rhombohedral HfZrSe<sub>4</sub> (space group R-3m) by PBEsol -> ΔE<sub>f</sub> -1.07 eV/atom
rock salt PbSe by PBE (remark: doubtful: it includes the strain energy of another functional's geometry) -> ΔE<sub>f</sub> -0.56 eV/atom; vs measured: formation enthalpy -102.9 kJ/mol (298 K)